First-principles data

compound	symmetry	system	method	remark	result
CsLaTi2S6	P-6m2	on the lattice of CsLaTi2Se6	PBEsol	-	nearest-neighbor distance averaged over all atoms 2.635 Å; average distance from the S site to its 2 nearest neighbors 2.436 Å
samarium oxide (SmO)	Fm-3m, no. 225	6 GPa	PBEsol	-	electronic DOS in a window of about ±0.2 eV centered on the Fermi energy 3.559 states/eV per atom; ⟨v$_F$⟩ 0.622 10⁵ m/s; spin polarization around the Fermi energy 95.53 %; maximum spin magnetic moment on a single atom 5.594 μB
zinc-blende Si$_{0.5}$Ge$_{0.5}$	-	uniaxial strain ε = +1% along [111]	PBEsol	-	lattice parameter along the a axis 5.569 Å; ρ 3.873 g cm⁻³; nearest-neighbor distance averaged over all atoms 2.409 Å; shortest Si–X distance (X in the first shell) 2.409 Å; longest Si–neighbour distance in the first coordination sphere 2.421 Å; mean lateral strain ε$_{lat}$ -0.168 %
lead hafnium titanium oxide (Pb$_3$HfTi$_2$O$_9$)	Pm, no. 6	-	HSE06	-	calculated minimum direct band gap 3.475 eV
Mn$_2$NiSSe$_2$	P3m1, no. 156	-	PBEsol	-	ΔH$_f$ -0.31 eV atom⁻¹
K$_2$Au$_2$I$_3$F$_3$	Fmm2, no. 42	-	SevenNet-0 (machine-learned potential)	without LO-TO splitting	ω$_{max}$(Γ) 453 cm⁻¹
TiSnS4	P3m1	at 1 GPa	LDA	doubtful: the gap is so narrow that the bands may be crossed or inverted	calculated minimum direct band gap 0.370 eV
tin selenide (SnSe$_2$)	-	2D form	HSEsol	-	calculated minimum direct band gap 1.736 eV